CHGNet 0.3.0 (machine-learned potential) predicts that Mg1 Mo1 O6 Pb1 Sr1 [I-4, no. 82] has a Hill shear modulus of 35.38 GPa, a Young's modulus E in the Hill approximation of 95.71 GPa, a largest normal-mode wavenumber at the simulation cell's Brillouin-zone center of 771.3 cm-1, a Poisson's ratio (Voigt–Reuss–Hill average) of 0.353, a longitudinal sound speed in the polycrystalline material of 4.874 km s⁻¹ and a transverse elastic wave velocity in the polycrystal of 2.326 km s⁻¹.

PET-OMat-S (machine-learned potential) predicts that Ge1 Ir1 Rh1 Zn1 [F-43m, no. 216] has a Hill shear modulus of 45.70 GPa, a Young's modulus E in the Hill approximation of 127.0 GPa, a c11 of 233.5 GPa, a c12 of 171.0 GPa, a c44 of 58.98 GPa and a Poisson's ratio (Voigt–Reuss–Hill average) of 0.390.